RPBE gives the (0001) Zr14N15 surface (space group P-3m1, trigonal) (remark: on (0001), O next to Zr, H to N) a dissociative chemisorption energy of H2O with fragments on neighbouring sites at the RPBE level of -1.07 eV.
RPBE gives the (0001) Ti3Pt2C2 surface (space group R-3m, rhombohedral) (remark: on (0001), O next to Pt, H to Pt and Ti) a dissociative chemisorption energy of H2O with fragments on neighbouring sites at the RPBE level of 1.15 eV.
RPBE gives the (100) PbLa3Sb4Se4S8 surface (space group P1, triclinic) (remark: on the S side of (100), O next to La, H to S) a dissociative chemisorption energy of H2O with fragments on neighbouring sites at the RPBE level of -0.69 eV.
RPBE gives the (0001) Ir28Zn28B surface (space group P3, trigonal) (remark: on the B side of (0001), O next to B, H to Ir) a dissociative chemisorption energy of H2O with fragments on neighbouring sites at the RPBE level of -1.87 eV.